| Formula | Functional | Remark | Formation energy E_f with respect to solid niobium and gaseous HBr and H2 [eV] |
|---|---|---|---|
| adsorbed NbBr on Si-terminated NbSi2(10-12) | RPBE//rev-vdW-DF2 | the same calculation in rev-vdW-DF2 missed its lab check | -1.96 |